Formula	Symmetry	Method	Surface energy [J m⁻²]
orthorhombic CaNi$_{4}$O$_{6}$(001)	Cmcm	r²SCAN	1.47
tetragonal Dy$_{5}$Zn$_{3}$(001)	I4/mcm	r²SCAN	1.19
hexagonal ZrMn$_{2}$(10$\bar{1}$0)	P6$_{3}$/mmc	r²SCAN	1.83
hexagonal Zn$_{2}$Ti$_{3}$O$_{8}$(11$\bar{2}$2)	P6$_{3}$mc	r²SCAN	1.16